Calculated properties

a free-standing (001) film of 6 cation layers cut from polar orthorhombic (Pca21) HfO2, polar axis c, at -3% biaxial strain, with 1 × (OH⁻ added on the positive face and H⁺ added on the negative face) per 25 Å² cell by PBEsol on r2SCAN+rVV10 geometries (remark: not checked against measurements; sensitive to the arrangement of H) => vacuum level offset ΔE<sub>vac</sub> (positive polar face minus negative polar face) -0.57 eV
amorphous Al2O3 with 7.2 OH per nm², full inhibitor layer of hexamethyldisilazane (bound by SiMe3(NHSiMe3) + H* → SiC3H9* + SiC3H11N), 1.11 nm² cell, 2.7 molecules per nm² by r2SCAN+rVV10 (remark: one patch of a glass that a learned potential made; the slab has a lower form; this layer may not form) => highest occupied state of the slab referenced to the vacuum level -6.38 eV, conduction band minimum of the slab relative to vacuum -2.15 eV
gas-phase ion-pair formation e⁻ + Zn(allyl)Cl → ZnCl⁻ + allyl⁺ + e⁻ by r2SCAN-D4//ωB97X-D3(BJ) (remark: not checked against measurements) => 0 K thermochemical limit for the reaction 8.49 eV
gas-phase decomposition of the InCl<sub>2</sub>(OCH<sub>2</sub>CF<sub>3</sub>)⁻ anion to OCH<sub>2</sub>CF<sub>3</sub>⁻ and neutral InCl<sub>2</sub> by ωB97M-V//ωB97X-D3(BJ) (remark: not checked against measurements) => dissociation energy at 0 K 3.04 eV